Computed values

Task: estimate the B3LYP-D4/C-PCM result for the fifth transition state in the aqueous cleavage of the Si-N bond of Si(OSiH3)(NH2)2-NHSiH3 (a cluster model of silicon oxynitride) by HF2⁻ with NH4⁺ (3 further explicit waters, etchant at 1 mol/L, its parts already together, associative path; at this point: Si-N breaks).
Answer: Si–N distance to the leaving group 2.781 Å and magnitude of the imaginary frequency ν‡ 87 cm-1

Task: estimate the B3LYP-D4/C-PCM result for intermediate IM1 of aqueous-phase Si–N cleavage by H3PO4 in the Si3N4 model cluster SiF3-NHSi(NH2)3 (3 further explicit waters, etchant at 1 mol/L, associative path; at this point: adduct).
Answer: Si–N distance to the leaving group 1.737 Å, length of the new Si-O bond 1.750 Å and angle between the newly formed bond and the leaving-group bond 87 deg